Computed values

Q: What does r²SCAN give for Pt7GaGe2Bi2 (I4/mmm)?
A: The average volume of platinum atoms by Bader partitioning is 20.3 Å³, the average volume of gallium atoms by Bader partitioning is 10.6 Å³, the average volume of germanium atoms by Bader partitioning is 16.8 Å³ and the average volume of bismuth atoms by Bader partitioning is 23.8 Å³.

Q: What does r²SCAN give for Ge₃As₄ (P4̄3m)?
A: The average volume of germanium atoms by Bader partitioning is 19.9 Å³ and the average volume of arsenic atoms by Bader partitioning is 25.8 Å³.

Task: estimate the r2SCAN+rVV10 result for SbAs₃Te₆ (P2₁/m).
Answer: average volume of antimony atoms by Bader partitioning 27.3 Å³, average volume of arsenic atoms by Bader partitioning 22.0 Å³ and average volume of tellurium atoms by Bader partitioning 36.6 Å³

Q: What does r²SCAN give for molybdenum tetraphosphide (C2/c)?
A: The average volume of molybdenum atoms by Bader partitioning is 14.6 Å³ and the average volume of phosphorus atoms by Bader partitioning is 16.7 Å³.

Task: estimate the r2SCAN+U+rVV10 result for FeScO2Cl2 (Pmm2).
Answer: average volume of iron atoms by Bader partitioning 8.5 Å³, average volume of scandium atoms by Bader partitioning 8.8 Å³, average volume of oxygen atoms by Bader partitioning 13.3 Å³ and average volume of chlorine atoms by Bader partitioning 30.3 Å³

Q: What does r2SCAN+U give for HfPtNiO₆ (P4₂nm)?
A: The average volume of nickel atoms by Bader partitioning is 8.5 Å³, the average volume of platinum atoms by Bader partitioning is 11.3 Å³, the average volume of hafnium atoms by Bader partitioning is 9.9 Å³ and the average volume of oxygen atoms by Bader partitioning is 11.9 Å³.

Task: estimate the r2SCAN+rVV10 result for Ba5Cd2Sb4O2 (C2/m).
Answer: average volume of barium atoms by Bader partitioning 27.2 Å³, average volume of cadmium atoms by Bader partitioning 23.6 Å³, average volume of antimony atoms by Bader partitioning 40.9 Å³ and average volume of oxygen atoms by Bader partitioning 18.2 Å³

Task: estimate the r²SCAN result for Pt2NiIn (I4/mmm).
Answer: average volume of platinum atoms by Bader partitioning 18.3 Å³, average volume of nickel atoms by Bader partitioning 11.2 Å³ and average volume of indium atoms by Bader partitioning 13.2 Å³

Task: estimate the r²SCAN result for Ta₂TiSi₆ (C222).
Answer: average volume of titanium atoms by Bader partitioning 9.6 Å³, average volume of tantalum atoms by Bader partitioning 14.0 Å³ and average volume of silicon atoms by Bader partitioning 15.1 Å³

Task: estimate the r2SCAN+rVV10 result for ScK₃Te₃ (C2/m).
Answer: average volume of potassium atoms by Bader partitioning 24.2 Å³, average volume of scandium atoms by Bader partitioning 13.3 Å³ and average volume of tellurium atoms by Bader partitioning 63.7 Å³

Task: estimate the r2SCAN+rVV10 result for Ag₈Se₆S (Pm3̄).
Answer: average volume of silver atoms by Bader partitioning 21.6 Å³, average volume of selenium atoms by Bader partitioning 26.6 Å³ and average volume of sulfur atoms by Bader partitioning 19.7 Å³

Q: What does r2SCAN+rVV10 give for GaSe₂ (P1̄)?
A: The average volume of gallium atoms by Bader partitioning is 14.5 Å³ and the average volume of selenium atoms by Bader partitioning is 31.6 Å³.